Crystal, Space group, Method, ΔHf [eV per atom]
tetragonal intermetallic Ti₂VNi, "P4/mmm, No. 123", OFR2, -0.19